Simulation summary

Task: estimate the RPBE//rev-vdW-DF2 result for CC(O)CHCO on the (100) surface of rhodium (remark: the same calculation in rev-vdW-DF2 missed its lab check).
Answer: ΔE_form with CH4, H2O and H2 gases as the energy reference 6.75 eV

Q: What does r2SCAN+rVV10//rev-vdW-DF2 give for AlCl3I adsorbed on Al/Cu-terminated η2-CuAl(001) (axes b < c < a) (remark: the same calculation in rev-vdW-DF2 missed its lab check; some starts fell apart, so it may be short-lived)?
A: The ΔE_form (ref. Al(s), HCl(g), HI(g), H2(g)) is -7.07 eV.

Q: What does r2SCAN+rVV10//rev-vdW-DF2 give for COOH(ad) on an Ir(111) slab preloaded with 1.9 C5H4Et groups per nm² (1.61 nm² cell) (remark: the same calculation in rev-vdW-DF2 missed its lab check on clean surfaces)?
A: The ΔE_form with H2O, CH4 and H2 gases as the energy reference is 1.11 eV.

Q: What does rev-vdW-DF2 give for Al(acac) adsorbed on Al/Cu-terminated θ-CuAl2(101) (acac: acetylacetonate) (remark: this method missed its lab check)?
A: The ΔE_form (ref. Al(s), CH4(g), H2O(g), H2(g)) is 3.26 eV.

Task: estimate the r2SCAN+rVV10//rev-vdW-DF2 result for atomic Ir adsorbed on Al/Ir-terminated IrAl(110) precovered with 15.6 Al per nm² (1.02 nm² cell) (remark: the same calculation in rev-vdW-DF2 missed its lab check on clean surfaces).
Answer: E_form relative to bulk Ir -0.01 eV and adsorption energy relative to that on the clean surface (positive = destabilized) -1.83 eV

Task: estimate the HSE06 result for interstitial oxygen in amorphous indium gallium zinc oxide (In:Ga:Zn = 3:1:1) (mean over sites, Fermi level at the conduction band minimum, against ½O2) (remark: a learned potential made the glass; not checked against measurements, and a related check on crystals missed).
Answer: E_f (q = -2) -0.46 eV

Q: What does r²SCAN give for an extra oxygen atom in an interstitial position near the boundary between HfO2/SiO2 and the (001) face of Si0.75Ge0.25 strained to match silicon (0.9 Å into the amorphous SiO2 from interface 1, the upper (001) face of Si0.75Ge0.25 against SiO2, bonded to 2 Si at charge 0, bonded to 2 Si at charge -2, Fermi level at the VBM of Si0.75Ge0.25, against O2 molecules) (remark: one site in one model; its rebonding leaves an atom further out short of a bond; the defect moves or rebonds away from this site; not converged with the cell's size; not checked against measurements)?
A: The E_f (q = 0) is -1.74 eV and the E_f (q = -1) is -1.31 eV.

Q: What does optB88-vdW//rev-vdW-DF2 give for COOH on CO/Ru(0001) at a precoverage of 5.9 CO/nm² (1.02 nm² cell) (remark: the same calculation in rev-vdW-DF2 missed its lab check on clean surfaces)?
A: The ΔE_form with H2O, CH4 and H2 gases as the energy reference is 0.92 eV and the adsorption energy relative to that on the clean surface (positive = destabilized) is -0.04 eV.

Task: estimate the HSE06 result for interstitial hydrogen near the interfaces of SiO2 with the two polar faces of 4H-SiC (model 3) (3.1 Å into the amorphous SiO2 from interface 1, the Si face, (0001), of 4H-SiC against SiO2, bonded to 1 O at charge +1, bonded to 1 Si at charge -1, Fermi level at the VBM of 4H-SiC, against H2 molecules) (remark: one site in one model; its depth differs with its charge; not checked against measurements).
Answer: E_f (q = +1) -0.57 eV

Q: What does HSE06 give for an As vacancy near the interface of Al2O3 on As-terminated In0.5Ga0.5As(001) (1.1 Å into the In0.5Ga0.5As from interface 1, the upper As-terminated (001) face of In0.5Ga0.5As against Al2O3, at a site bonded to 1 Al + 1 Ga + 1 In, Fermi level at the VBM of In0.5Ga0.5As, against grey As) (remark: one site in one model; not converged with the cell's size; not checked against measurements)?
A: The E_f (q = +3) is 0.29 eV, the E_f (q = +2) is 0.83 eV and the E_f (q = +1) is 0.63 eV.

Task: estimate the r2SCAN+rVV10//rev-vdW-DF2 result for CH2CCHC adsorbed on the (10-11) facet of Ni2Al3 with Al as the terminating layer (remark: the same calculation in rev-vdW-DF2 missed its lab check).
Answer: E_f (vs. CH4(g), H2(g)) 4.70 eV

Task: estimate the HISS result for O vacancy near the amorphous HfO2/amorphous In2O3 interface (4.1 Å into the amorphous HfO2 from interface 1, at a site bonded to 4 Hf, Fermi level at the VBM of amorphous In2O3, against O2 molecules) (remark: one site in one model; the defect moves or rebonds away from this site; a lower structure may be missing; not checked against measurements).
Answer: E_f (q = +2) -3.20 eV

Task: estimate the optB88-vdW//rev-vdW-DF2 result for an adsorbed H atom on the Si-terminated Mo3Si(110) surface precovered with 3.7 PF3/nm² (1.35 nm² cell) (remark: the same calculation in rev-vdW-DF2 missed its lab check on clean surfaces).
Answer: formation energy with H2(g) as the reference state -0.17 eV and adsorption energy relative to that on the clean surface (positive = destabilized) -0.14 eV

Q: What does RPBE//rev-vdW-DF2 give for CH3CHI adsorbed on Mo(110) precovered with 2.9 (CH3)3CN per nm² (1.75 nm² cell) (remark: the same calculation in rev-vdW-DF2 missed its lab check on clean surfaces)?
A: The ΔE_form with CH4, HI and H2 gases as the energy reference is 3.96 eV.

Q: What does r2SCAN+rVV10//rev-vdW-DF2 give for BH2 on the (111) surface of platinum (remark: the same calculation in rev-vdW-DF2 missed its lab check; some starts fell apart, so it may be short-lived)?
A: The E_f (vs. BH3(g), H2(g)) is -2.43 eV.

Q: What does r²SCAN give for hydrogen at an interstitial site near the junction of monoclinic-phase HfO2(001) and amorphous SiO2 (0.2 Å into the amorphous SiO2 from interface 2, bonded to 1 O at charge +2, bonded to 1 Hf + 1 Si at charge -1, Fermi level at the VBM of monoclinic HfO2, against H2 molecules) (remark: one site in one model; not checked against measurements)?
A: The E_f (q = +2) is -1.14 eV, the E_f (q = +1) is -2.12 eV and the E_f (q = -1) is 4.48 eV.

Q: What does HISS give for interstitial H near the SiO2/Al0.25Ga0.75N interfaces on both polar faces (1.5 Å into the amorphous SiO2 from interface 1, the metal face, (0001), of Al0.25Ga0.75N against SiO2, bonded to 1 O at charge +1, bonded to 1 Ga at charge -1, Fermi level at the VBM of Al0.25Ga0.75N, against H2 molecules) (remark: one site in one model; not checked against measurements)?
A: The E_f (q = +1) is -3.01 eV and the E_f (q = -1) is 2.92 eV.

Q: What does optB88-vdW//rev-vdW-DF2 give for the CH3CCHC(CH3)O adsorbate on the Al/Ru-terminated RuAl(110) facet (remark: the same calculation in rev-vdW-DF2 missed its lab check)?
A: The ΔE_form with CH4, H2O and H2 gases as the energy reference is 3.60 eV.

Q: What does HISS give for interstitial H near the interface of Al2O3 on Ge(001) (0.0 Å into the amorphous Al2O3 from interface 2, the lower (001) face of Ge against Al2O3, bonded to 1 O at charge +1, bonded to 1 Ge at charge -1, Fermi level at the VBM of Ge, against H2 molecules) (remark: one site in one model; its depth differs with its charge; not checked against measurements)?
A: The E_f (q = -1) is 1.14 eV.

Q: What does RPBE//rev-vdW-DF2 give for Ni(PF3) adsorbed on Ni-terminated δ-Ni2Si(100) (axes b < a < c) precovered with 8.6 SiCl per nm² (1.05 nm² cell) (remark: the same calculation in rev-vdW-DF2 missed its lab check on clean surfaces; the layer rearranges into a higher form than its reference, and a lower one may exist; the layer has a lower arrangement that the search missed)?
A: The ΔE_form (ref. Ni(s), HF(g), PH3(g), H2(g)) is -0.30 eV and the adsorption energy relative to that on the clean surface (positive = destabilized) is 1.96 eV.

Q: What does HSE06 give for interstitial In near the interface of amorphous Al2O3 on amorphous InGaZn4O7 (0.7 Å into the amorphous InGaZn4O7 from interface 2, bonded to 5 O at charge +3, bonded to 5 O at charge +1, Fermi level at the VBM of amorphous InGaZn4O7, against tetragonal In) (remark: one site in one model; includes a wider rearrangement of the stack; the defect moves or rebonds away from this site; a hybrid's energy for a metal is a doubtful reference; not checked against measurements)?
A: The E_f (q = +2) is -3.72 eV and the E_f (q = +1) is -1.16 eV.

Task: estimate the HSE06 result for oxygen vacancy in amorphous indium–silicon–zinc oxide (In:Si:Zn atomic ratio 3:1:2) (mean over sites, Fermi level at the conduction band minimum, against ½O2) (remark: a learned potential made the glass; not checked against measurements; some of its traps are shallow in r2SCAN, and may ionise in a larger cell).
Answer: E_f (q = 0) 3.43 eV

Task: estimate the optB88-vdW//rev-vdW-DF2 result for atomic O on Si-terminated PtSi(011) (b < a < c setting) with 15.8 Si per nm² preadsorbed (1.58 nm² cell) (remark: the same calculation in rev-vdW-DF2 missed its lab check on clean surfaces; the search may have missed a lower arrangement of the layer).
Answer: E_f (vs. H2O(g), H2(g)) -1.13 eV

Q: What does HSE06 give for interstitial O near the a-Al2O3/a-InGaZnO4 interface (1.5 Å into the amorphous InGaZnO4 from interface 2, bonded to 1 In + 2 O at charge +2, bonded to 1 Al + 1 Ga + 1 In + 1 Zn at charge -2, Fermi level at the VBM of amorphous InGaZnO4, against O2 molecules) (remark: one site in one model; not converged with the cell's size; not checked against measurements)?
A: The E_f (q = +2) is -1.25 eV.

Task: estimate the rev-vdW-DF2 result for the SiHI2 adsorbate on a tetragonal MoSi2(112) slab with Si termination and a pre-existing F adlayer of 14.5 atoms nm⁻² (1.24 nm² cell) (remark: this method missed its lab check on clean surfaces; the surface itself rearranges; the layer rearranges into a higher form than its reference, and a lower one may exist; an adsorbed state may be short-lived; the layer has a lower arrangement that the search missed; may include a further rebuilding of the surface).
Answer: ΔE_form with HI, SiH4 and H2 gases as the energy reference -1.63 eV and adsorption energy relative to that on the clean surface (positive = destabilized) 1.04 eV

Q: What does r²SCAN give for interstitial O near the interface of HfO2/SiO2 on Si(110) (0.0 Å into the amorphous SiO2 from interface 1, the upper (110) face of Si against SiO2, bonded to 2 Si at charge +2, bonded to 2 Si at charge 0, Fermi level at the VBM of Si, against O2 molecules) (remark: one site in one model; not checked against measurements)?
A: The E_f (q = 0) is -4.22 eV.

Task: estimate the r²SCAN result for interstitial H near SiO2 on Si-strained Si0.75Ge0.25(110) (1.3 Å into the amorphous SiO2 from interface 1, bonded to 1 O at charge +1, bonded to 1 Si at charge -1, Fermi level at the VBM of Si0.75Ge0.25, against H2 molecules) (remark: one site in one model; not checked against measurements).
Answer: E_f (q = +1) 0.96 eV

Q: What does r²SCAN give for an H interstitial near the interface of fully strained Al0.5Ga0.5N on GaN(0001) (5.1 Å into the GaN from interface 2, the N face, (000-1), of GaN against Al0.5Ga0.5N, bonded to 1 N at charge +1, bonded to 3 Ga at charge -1, Fermi level at the VBM of GaN, against H2 molecules) (remark: one site in one model; its depth differs with its charge; not checked against measurements)?
A: The E_f (q = +1) is -0.19 eV.

Q: What does optB88-vdW//rev-vdW-DF2 give for CHCHN adsorbed on Al-terminated NiAl(100) (remark: the same calculation in rev-vdW-DF2 missed its lab check)?
A: The ΔE_form with CH4, NH3 and H2 gases as the energy reference is 0.78 eV.

Q: What does r2SCAN+rVV10//rev-vdW-DF2 give for the SiH3SiHSiH2 adsorbate on the Co/Si-terminated CoSi2(110) facet (remark: the same calculation in rev-vdW-DF2 missed its lab check; some starts fell apart, so it may be short-lived)?
A: The E_f (vs. SiH4(g), H2(g)) is -1.97 eV.

Q: What does HSE06 give for one H₂O impurity, intact or dissociated to a hydroxyl pair, in a-Ga-Zn-O (Ga:Zn = 1:1) (mean over sites beside voids, Fermi level at the conduction band minimum, against water vapour) (remark: a learned potential made the glass; not checked against measurements, and a related check on crystals missed; without dispersion)?
A: The formation energy for the two-OH form at charge 0 is -0.69 eV and the ΔEf, charge 0, non-dissociated molecule is -0.34 eV.

Task: estimate the optB88-vdW//rev-vdW-DF2 result for adsorbed C2 on the mixed Ru/Si-terminated (110) surface of CsCl-type RuSi with a precoverage of 12.3 Si atoms per nm² (0.97 nm² cell) (remark: the same calculation in rev-vdW-DF2 missed its lab check on clean surfaces; the surface itself rearranges).
Answer: E_f (vs. CH4(g), H2(g)) 3.88 eV and adsorption energy relative to that on the clean surface (positive = destabilized) -0.35 eV